Calculated properties

We ran HSE06 (partly with r²SCAN force constants) + T-matrix and Boltzmann transport on Ca substituting for Si in 4H-SiC (4H, site Si_k, q = +1, 2S = 3, n_def = 1 × 10²⁰ cm⁻³, no phonon-carrier scattering, directional avg.) (remark: the same calculation in r2SCAN missed its lab check on dopants that give free carriers; the defect's scattering is probably a little low; leaves out scattering by the defect's spin or reorientation; from a small supercell, whose images affect the defect strongly) and found that its κ_lat at 300 K with the defect modeled as a pure force-constant perturbation is 166 W/m-K.
When Fe substituting for Ga in GaInZnO4 (R3m) (ordered supercell, q = 0, 5 unpaired spins, defect density 1e20 cm⁻³) is calculated with r²SCAN + T-matrix and Boltzmann transport (remark: this method missed its lab check; leaves out scattering by the defect's spin or reorientation; the real, disordered material conducts heat much less well), the lattice thermal conductivity perpendicular to the c axis at 300 K is 27.1 W/m-K and the lattice contribution to the thermal conductivity in the c direction at 300 K is 19.6 W/m-K.
When Sn substituting for Zn in zinc-blende ZnSe (1×10²⁰ cm⁻³ of defects in the +2 charge state, neglecting phonon-carrier scattering) is calculated with PBEsol (partly with r²SCAN force constants) + T-matrix and Boltzmann transport (remark: the same calculation in r2SCAN missed its lab check on dopants that give free carriers; the change in the bonds probably reaches beyond the atoms calculated), the lattice thermal conductivity at 300 K with defect scattering from the mass difference only is 16.3 W/m-K.
When As substituting for O in α-Al2O3 (1×10²⁰ cm⁻³ of defects in the -1 charge state, neglecting phonon-carrier scattering) is calculated with PBEsol (partly with r²SCAN force constants) + T-matrix and Boltzmann transport (remark: the same calculation in r2SCAN missed its lab check on dopants that give free carriers; the defect's scattering is probably a little low), the lattice thermal conductivity perpendicular to the c axis at 300 K is 23.8 W/m-K and the lattice contribution to the thermal conductivity in the c direction at 300 K is 23.5 W/m-K.
When O substituting for As in zinc-blende InAs (F-43m) (1×10²⁰ cm⁻³ of defects in the +1 charge state, neglecting phonon-carrier scattering) is calculated with r²SCAN + T-matrix and Boltzmann transport (remark: this method missed its lab check on dopants that give free carriers; the host's gap nearly or wholly closes in this functional; rough, as an atom is too loosely held to be harmonic), the lattice thermal conductivity at 300 K with defect scattering from the mass difference only is 21.7 W/m-K.
When substitutional Nb in cubic diamond (C) (q = -1, 2S = 2, no scattering by free electrons or holes) is calculated with r²SCAN + T-matrix and Boltzmann transport (remark: this method missed its lab check on dopants that give free carriers; leaves out scattering by the defect's spin or reorientation), the lattice thermal conductivity κ_L (300 K, 1e17 defects/cm³) is 2320 W/m-K, the 300 K lattice thermal conductivity at a defect density of 1E18 cm-3 is 2150 W/m-K, the lattice thermal conductivity (LTC) with 1 × 10^19 defects/cm^3 at T = 300 K is 1450 W/m-K and the phonon thermal conductivity at 300 K and a defect density of 1 × 10²⁰ cm⁻³ is 460 W/m-K.
When substitutional S in diamond cubic Si (Fd-3m) (1×10²⁰ cm⁻³ of defects in the +2 charge state, neglecting phonon-carrier scattering) is calculated with PBEsol (partly with r²SCAN force constants) + T-matrix and Boltzmann transport (remark: the same calculation in r2SCAN missed its lab check on dopants that give free carriers; from a small supercell, whose images affect the defect strongly), the lattice thermal conductivity at 300 K with a boundary scattering length of 20 nm is 13.3 W/m-K, the lattice thermal conductivity at 300 K with a boundary scattering length of 100 nm is 28.6 W/m-K and the lattice thermal conductivity at 300 K with a boundary scattering length of 1000 nm is 55.0 W/m-K.
When Sn on Al's site in wurtzite AlN (P63mc) (charge -1, no free-carrier scattering, 1e20 defects/cm³, averaged over directions) is calculated with HSE06 (partly with r²SCAN force constants) + T-matrix and Boltzmann transport (remark: the same calculation in r2SCAN missed its lab check on dopants that give free carriers), the lattice thermal conductivity at 300 K with defect scattering from the mass difference only is 141 W/m-K.
We ran r²SCAN + T-matrix and Boltzmann transport on Li substituting for Zn in zincite (ZnO) (1×10²⁰ cm⁻³ of defects in the -1 charge state, neglecting phonon-carrier scattering) (remark: this method missed its lab check on dopants that give free carriers; the defect's scattering is probably a little low) and found that its lattice thermal conductivity perpendicular to the c axis at 300 K is 38.0 W/m-K and its lattice contribution to the thermal conductivity in the c direction at 300 K is 41.7 W/m-K.
We ran HSE06 (partly with r²SCAN force constants) + T-matrix and Boltzmann transport on F substituting for O in corundum-type Ga2O3 (charge state +1, free-carrier scattering neglected, defect concentration 1 × 10²⁰ cm⁻³, directionally averaged) (remark: the same calculation in r2SCAN missed its lab check on dopants that give free carriers; the defect's scattering is probably a little low) and found that its lattice thermal conductivity at 300 K with a boundary scattering length of 20 nm is 5.53 W/m-K, its lattice thermal conductivity at 300 K with a boundary scattering length of 100 nm is 8.38 W/m-K and its lattice thermal conductivity at 300 K with a boundary scattering length of 1000 nm is 12.1 W/m-K.
We ran PBEsol (partly with r²SCAN force constants) + T-matrix and Boltzmann transport on P substituting for B in zinc-blende BAs (uncharged) (remark: the same calculation in r2SCAN missed its lab check; rough, as its electronic state depends on the k-points; the force constants are rough) and found that its lattice thermal conductivity κ_L (300 K, 1e17 defects/cm³) is 1230 W/m-K, its 300 K lattice thermal conductivity at a defect density of 1E18 cm-3 is 1030 W/m-K, its lattice thermal conductivity (LTC) with 1 × 10^19 defects/cm^3 at T = 300 K is 447 W/m-K and its phonon thermal conductivity at 300 K and a defect density of 1 × 10²⁰ cm⁻³ is 103 W/m-K.
When substitutional Y in diamond-cubic Ge (charge state -1, off-center Y, free-carrier scattering neglected, defect concentration 1×10²⁰ cm⁻³) is calculated with r²SCAN + T-matrix and Boltzmann transport (remark: this method missed its lab check on dopants that give free carriers; rough, as an atom is too loosely held to be harmonic), the lattice thermal conductivity at 300 K with defect scattering from the mass difference only is 59.2 W/m-K and the κ_lat at 300 K with the defect modeled as a pure force-constant perturbation is 21.0 W/m-K.
When Li at an interstitial site in β-Si3N4 (charge state +1, free-carrier scattering neglected, defect concentration 1 × 10²⁰ cm⁻³, directionally averaged) is calculated with HSE06 (partly with r²SCAN force constants) + T-matrix and Boltzmann transport (remark: the same calculation in r2SCAN missed its lab check on dopants that give free carriers; the defect's scattering is probably a little low; this method makes the pure crystal's conductivity far too high; rough, as an atom is too loosely held to be harmonic), the lattice thermal conductivity κ_L at 300 K with the defect modeled as a massless force-constant perturbation is 175 W/m-K.
We ran PBEsol (partly with r²SCAN force constants) + T-matrix and Boltzmann transport on Ge on Al's site in zinc-blende AlAs (F-43m) (charge +1, no free-carrier scattering, 1e20 defects/cm³) (remark: the same calculation in r2SCAN missed its lab check on dopants that give free carriers; the defect's scattering is probably a little low) and found that its κ_lat at 300 K with the defect modeled as a pure force-constant perturbation is 60.4 W/m-K.
When C substituting for Mg in rock-salt MgO (charge state +2, off-center C, free-carrier scattering neglected, defect concentration 1×10²⁰ cm⁻³) is calculated with HSE06 (partly with r²SCAN force constants) + T-matrix and Boltzmann transport (remark: the same calculation in r2SCAN missed its lab check on dopants that give free carriers), the lattice thermal conductivity at 300 K with defect scattering from the mass difference only is 52.6 W/m-K.
When Zn substituting for Ge in zinc-blende Ge0.5Si0.5 (ordered approximant, net defect charge -2 e, 1×10²⁶ defects/m³, e-ph scattering omitted) is calculated with PBEsol (partly with r²SCAN force constants) + T-matrix and Boltzmann transport (remark: the same calculation in r2SCAN missed its lab check on dopants that give free carriers; the real, disordered material conducts heat much less well), the lattice thermal conductivity at 300 K with defect scattering from the mass difference only is 107 W/m-K and the κ_lat at 300 K with the defect modeled as a pure force-constant perturbation is 72.2 W/m-K.